Calculated properties

* Ni4TiSiO8 [F-43m, No. 216], uniaxially strained by +1.6% along [001]: vdW-DF2 maximum local spin moment 1.555 Bohr magnetons
* La2CoO4 [I4/mmm]: r²SCAN+rVV10 (remark: doubtful: it includes the strain energy of another functional's geometry) E_form -3.04 eV atom⁻¹